{"formula": "o-HfO2", "sg": "#29", "case": "(F_{O}–Y_{Hf}) defect complex, charge +1, spin 1/2, on the O site with 3 Hf at a mean 2.10 Å, about C1 symmetry, nucleus: O with 3 Hf at 2.09 to 2.17 Å, 2.7 Å from the atom with the most spin", "xc": "HSE06 hybrid DFT", "remark": "the electron may be partly the host's own", "PAW-sphere p spin population of the atom [electrons]": 0.038}
{"formula": "wurtzite AlN", "sg": "P63mc", "case": "Li on Al's site next to Ti on Al's site, charge -2, spin 1/2, about Cs symmetry, nucleus: N with 3 Al at 1.85 to 1.89 Å and 1 Ti at 2.03 Å, 2.03 Å from the atom with the most spin, mean of 2 alike", "xc": "HSE06 hybrid DFT", "PAW-sphere p spin population of the atom [electrons]": 0.001}